Calculated properties

Task: estimate the r²SCAN+rVV10 result for SiH2(NHtBu)2 adsorbed on amorphous Si3N4 with 4.3 NH2 and 4.3 NH per nm² (adsorbed without dissociation, 0.43/nm²) (remark: one small patch, and a learned potential made the glass; the surface is metastable, as it has a lower form).
Answer: adsorption-induced deformation energy of the surface 0.02 eV, adsorbate strain energy (distortion/interaction analysis) 0.03 eV, adsorbate-surface interaction energy relative to the deformed fragments -0.98 eV and nonlocal vdW term of the adsorption energy -0.61 eV

Q: What does r²SCAN+rVV10 give for benzotriazole adsorbed on amorphous SiO2 with 4.1 OH per nm² (adsorbed without dissociation, 0.69/nm²) (remark: one small patch, and a learned potential made the glass; the surface is metastable, as it has a lower form)?
A: The adsorption-induced deformation energy of the surface is 0.24 eV, the adsorbate strain energy (distortion/interaction analysis) is 0.03 eV, the adsorbate-surface interaction energy relative to the deformed fragments is -1.71 eV and the nonlocal vdW term of the adsorption energy is -0.54 eV.

Q: What does r²SCAN+rVV10 give for SnBr4/hydroxylated α-Al2O3(0001), bridging OH density 15.3 nm⁻² (adsorbed without dissociation, 0.73/nm²) (remark: a bond of the surface opens)?
A: The adsorption-induced deformation energy of the surface is 1.24 eV, the adsorbate strain energy (distortion/interaction analysis) is 2.14 eV, the adsorbate-surface interaction energy relative to the deformed fragments is -4.26 eV, the nonlocal vdW term of the adsorption energy is -0.56 eV, the ΔE_ZPE on adsorption is 0.02 eV and the maximum harmonic frequency of the adsorbate is 246 cm⁻¹.

Task: estimate the r²SCAN+rVV10 result for N2H4 adsorbed on silicon (100)-(2×1) terminated with one Cl per dimer atom (adsorbed without dissociation, 0.85/nm²).
Answer: adsorption-induced deformation energy of the surface 1.47 eV, adsorbate strain energy (distortion/interaction analysis) 0.15 eV, adsorbate-surface interaction energy relative to the deformed fragments -2.02 eV, nonlocal vdW term of the adsorption energy -0.28 eV, ΔE_ZPE on adsorption 0.11 eV and maximum harmonic frequency of the adsorbate 3506 cm⁻¹

Q: What does r²SCAN+rVV10 give for HCl/aminated m-HfO2(001) (3.8 μ-NH2 and 3.8 μ-OH per nm²) (adsorbed without dissociation, 0.95/nm²) (remark: the surface is metastable, as it has a lower form; at best metastable, as a reacted form is lower in r2SCAN+rVV10)?
A: The adsorption-induced deformation energy of the surface is 0.07 eV, the adsorbate strain energy (distortion/interaction analysis) is 0.04 eV, the adsorbate-surface interaction energy relative to the deformed fragments is -0.45 eV, the nonlocal vdW term of the adsorption energy is -0.12 eV, the ΔE_ZPE on adsorption is 0.06 eV and the maximum harmonic frequency of the adsorbate is 2310 cm⁻¹.

Task: estimate the r²SCAN+rVV10 result for MeOH adsorbed on bare monoclinic ZrO2(-111) (adsorbed without dissociation, 0.75/nm²).
Answer: adsorption-induced deformation energy of the surface 0.40 eV, adsorbate strain energy (distortion/interaction analysis) 0.15 eV, adsorbate-surface interaction energy relative to the deformed fragments -1.99 eV, nonlocal vdW term of the adsorption energy -0.23 eV, ΔE_ZPE on adsorption 0.05 eV and maximum harmonic frequency of the adsorbate 3137 cm⁻¹

Q: What does r²SCAN+rVV10 give for dicobalt hexacarbonyl tert-butylacetylene adsorbed on bare bixbyite In2O3(111) (adsorbed without dissociation, 0.56/nm²) (remark: at best metastable, as a reacted form is lower in r2SCAN+rVV10; a bond of the surface opens)?
A: The adsorption-induced deformation energy of the surface is 2.31 eV, the adsorbate strain energy (distortion/interaction analysis) is 2.57 eV, the adsorbate-surface interaction energy relative to the deformed fragments is -6.65 eV and the nonlocal vdW term of the adsorption energy is -0.89 eV.

Q: What does r²SCAN+rVV10 give for TiCl4 adsorbed on bare NiAl(110) (coverage 1.08 per nm², intact)?
A: The adsorption-induced deformation energy of the surface is 0.23 eV, the adsorbate strain energy (distortion/interaction analysis) is 3.09 eV, the adsorbate-surface interaction energy relative to the deformed fragments is -5.08 eV, the nonlocal vdW term of the adsorption energy is -0.59 eV, the ΔE_ZPE on adsorption is 0.01 eV and the maximum harmonic frequency of the adsorbate is 355 cm⁻¹.

Task: estimate the r²SCAN+rVV10 result for H2O adsorbate on a fluorinated anatase TiO2(101) slab with 5.2 nm⁻² terminal F and 5.2 nm⁻² bridging F (adsorbed without dissociation, 0.86/nm²).
Answer: adsorption-induced deformation energy of the surface 0.84 eV, adsorbate strain energy (distortion/interaction analysis) 0.01 eV, adsorbate-surface interaction energy relative to the deformed fragments -1.24 eV, nonlocal vdW term of the adsorption energy -0.13 eV, ΔE_ZPE on adsorption 0.12 eV and maximum harmonic frequency of the adsorbate 3793 cm⁻¹

Q: What does r²SCAN+rVV10 give for adsorbed SiH4 on clean CoSi2(111) with a Si–Co–Si triple layer as the outermost layer (adsorbed without dissociation, 0.91/nm²) (remark: at best metastable, as a reacted form is lower in r2SCAN+rVV10)?
A: The adsorption-induced deformation energy of the surface is 0.00 eV, the adsorbate strain energy (distortion/interaction analysis) is 0.00 eV, the adsorbate-surface interaction energy relative to the deformed fragments is -0.20 eV, the nonlocal vdW term of the adsorption energy is -0.14 eV, the ΔE_ZPE on adsorption is 0.02 eV and the maximum harmonic frequency of the adsorbate is 2229 cm⁻¹.

Task: estimate the r²SCAN+rVV10 result for TaI5 adsorbed on bare Cu(111) (coverage 1.14 per nm², intact).
Answer: adsorption-induced deformation energy of the surface 0.10 eV, adsorbate strain energy (distortion/interaction analysis) 2.29 eV, adsorbate-surface interaction energy relative to the deformed fragments -6.30 eV, nonlocal vdW term of the adsorption energy -1.25 eV, ΔE_ZPE on adsorption 0.00 eV and maximum harmonic frequency of the adsorbate 161 cm⁻¹

Task: estimate the r²SCAN+rVV10 result for HfI4/(2×1)-O/Mo(110) with half a monolayer of threefold-site O (adsorbed without dissociation, 0.89/nm²).
Answer: adsorption-induced deformation energy of the surface 0.95 eV, adsorbate strain energy (distortion/interaction analysis) 2.43 eV, adsorbate-surface interaction energy relative to the deformed fragments -7.25 eV, nonlocal vdW term of the adsorption energy -1.13 eV, ΔE_ZPE on adsorption 0.02 eV and maximum harmonic frequency of the adsorbate 197 cm⁻¹

Task: estimate the r²SCAN+rVV10 result for acetylacetone (enol) adsorbed on Ir(111), with a quarter layer of O in fcc hollows (2×2) (adsorbed without dissociation, 0.98/nm²) (remark: a bond of the surface opens).
Answer: adsorption-induced deformation energy of the surface 2.12 eV, adsorbate strain energy (distortion/interaction analysis) 4.10 eV, adsorbate-surface interaction energy relative to the deformed fragments -7.90 eV and nonlocal vdW term of the adsorption energy -0.71 eV

Task: estimate the r²SCAN+rVV10 result for MoOCl4 on TiN(111) covered by a full layer of O at the positions the next N atoms would take (adsorbed without dissociation, 1.08/nm²) (remark: an idealized termination; a bond of the surface opens).
Answer: adsorption-induced deformation energy of the surface 1.84 eV, adsorbate strain energy (distortion/interaction analysis) 0.39 eV, adsorbate-surface interaction energy relative to the deformed fragments -4.17 eV, nonlocal vdW term of the adsorption energy -0.36 eV, ΔE_ZPE on adsorption 0.02 eV and maximum harmonic frequency of the adsorbate 1065 cm⁻¹

Q: What does r²SCAN+rVV10 give for acetic acid adsorbed on Ru(0001), with a quarter layer of O in hcp hollows (2×2) (coverage 0.99 per nm², intact)?
A: The adsorption-induced deformation energy of the surface is 0.06 eV, the adsorbate strain energy (distortion/interaction analysis) is 0.18 eV, the adsorbate-surface interaction energy relative to the deformed fragments is -1.62 eV and the nonlocal vdW term of the adsorption energy is -0.32 eV.

Q: What does r²SCAN+rVV10 give for SiH3 on clean W(110) (adsorbed without dissociation, 0.88/nm²) (remark: partly dissociated, with a bond stretched by over 18%)?
A: The adsorption-induced deformation energy of the surface is 0.18 eV, the adsorbate strain energy (distortion/interaction analysis) is 1.20 eV, the adsorbate-surface interaction energy relative to the deformed fragments is -5.71 eV, the nonlocal vdW term of the adsorption energy is -0.27 eV, the ΔE_ZPE on adsorption is 0.06 eV and the maximum harmonic frequency of the adsorbate is 2204 cm⁻¹.